DFT results

At the PBEsol on HSE06 geometries level, the Ti_{Hf}–La_{Zr} complex in HfZrO4 [Pc] (polar orthorhombic phase, Hf and Zr in alternate (001) planes, charge 0, spin 1/2, about C1 symmetry, nucleus: O with 1 O at 2.13 Å, 1 Hf at 2.14 Å, 2 Zr at 2.17 to 2.22 Å and 1 Ti at 2.59 Å, with the most spin) (remark: a lower, rearranged state exists) shows an isotropic ¹⁷O hyperfine constant A_iso of -42.7 MHz, an electron–nuclear dipolar coupling constant T for ¹⁷O (A∥ = A_iso + 2T) of -69.9 MHz, a ¹⁷O quadrupole coupling constant of -6.27 MHz and a N↑ − N↓ in the atom's Voronoi cell of 0.441 electrons.
According to hybrid DFT (HSE06), the H_{i}–Ga_{Al} complex in α-Al2O3 (charge 0, spin 1/2, about C3 symmetry, nucleus: O with 4 Al at 1.87 to 1.99 Å and 1 H at 2.02 Å, 2.02 Å from the atom with the most spin, mean of 3 alike) (remark: this charge is never the stable one) has an isotropic ¹⁷O hyperfine constant A_iso of -36.4 MHz, an electron–nuclear dipolar coupling constant T for ¹⁷O (A∥ = A_iso + 2T) of -9.25 MHz, a ¹⁷O quadrupole coupling constant of 2.20 MHz, an asymmetry of the EFG tensor of 0.50, a N↑ − N↓ in the atom's Voronoi cell of 0.050 electrons and a s-orbital spin population in the atom's PAW sphere of 0.004 electrons.